{"compound": "SrFe4Pb2", "space_group": "#140", "method": "PBE", "largest spin moment on one atom [μB]": 2.470}
{"compound": "alpha-FeSO4", "space_group": "#63", "system": "spins ferromagnetic", "lab value": "FeSO4 (CrVO4 type, Cmcm): ordered moment = 4.1 μB (for Fe)", "method": "revPBE", "largest spin moment on one atom [μB]": 3.651}